At the GGA-PBEsol level, RuNiGe₄ (space group R3̄m, #166) (+1% (112̄0) biaxial strain) shows a calculated VBM–CBM gap of 0.00 eV.
At the PBE+D3(BJ) level, NbW3S2Se6 (space group Cm) (+0.8% biaxial strain in the (001) plane) (remark: doubtful: the average over energy may be far from the value at the Fermi level itself, and can even change the other way) shows a density of electronic states g(E) within roughly 0.4 eV on either side of the Fermi level of 0.270 states/eV per atom.
At the DFT-LDA level, SbScSeTe2 (space group R3m) shows an atomic volume of 27.4 Å³ per atom.
According to GGA-PBE, Ga5NAs4 (space group R3m) has an atomic volume of 21.3 Å³ per atom.
At the PBE+D3(BJ) level, TiPtSe₂Te₂ (space group P3m1, #156) (remark: doubtful: the average over energy may be far from the value at the Fermi level itself, and can even change the other way) shows a density of electronic states g(E) within roughly 0.4 eV on either side of the Fermi level of 0.411 states/eV per atom.
At the WC level, GeSc2Se2Te2 (space group I-4m2) shows an atomic volume of 25.7 Å³ per atom.
At the PET-OMat-S (machine-learned potential) level, TiAs (space group Fm-3m) (-1.5% biaxial strain in the (001) plane) shows a lowest zone-centre optic mode frequency (negative when imaginary) of 246.7 cm⁻¹.
According to GGA-PBE, orthorhombic MnCoSi has a net spin moment of 1.15 μB/atom.
At the LAK level, a nanosheet of tungsten sulfoselenide (uniaxial strain εxx = +1.5%, x ∥ shortest lattice vector) (remark: doubtful) shows an ionization potential (IP) of 5.41 eV.
According to GGA-PBE, ordered W₀.₇₅Mo₀.₂₅O₃ (space group Pmm2, #25) (uniaxial strain ε = +1.6% along [010]) has a length of lattice vector a of 5.306 Å, a cell parameter along the b axis of 10.87 Å, a c-axis length of 4.002 Å, a volumetric mass density of 6.038 g/cm^3, a mean NN distance of 1.836 Å and a min. O–1NN distance of 1.719 Å.
According to GW (G0W0 from PBE), wurtzite zinc sulfide (space group P6₃mc, #186) (+1.5% (101̄0) biaxial strain) has a calculated VBM–CBM gap of 3.21 eV. Experiment gives unstrained ZnS (2H, P63mc) a band gap of 3.91 eV (2 K, gap at Gamma).
According to GGA-PBEsol, ordered Si₀.₂₅Ge₀.₇₅O₂ (space group C2, #5) (uniaxial strain ε = +3% along [100]) has an electron band mass of 0.51 mₑ.